Crystal & Space group & Theory & Remark & Result \\
\hline
TiVNb16 & C2/m & r2SCAN meta-GGA & - & volume 17.7 Å³ per atom \\
ZrTaSnS6 & Cm & rev-vdW-DF2 & - & volume 21.8 Å³ per atom \\
In4AsSb3 & Amm2 & WC & - & calculated band gap 0.00 eV \\
HfCuSiAs & P4/nmm & DFT-LDA & - & volume 15.2 Å³ per atom \\
CuScSe2 & P3m1 & r2SCAN meta-GGA & - & elastic Debye temperature 296.4 K \\
LaZrNO2 & Pmma & DFT (PBEsol) & - & mean electron effective mass 0.49 electron masses \\
Al2InGaSe2S2 & P1 & rev-vdW-DF2 & doubtful: it relaxed to a cell whose proportions differ from the given one's by over 8% & volume 24.2 Å³ per atom \\
Be6CdHgSe8 & F-43m & DFT-LDA & - & calculated band gap 1.88 eV \\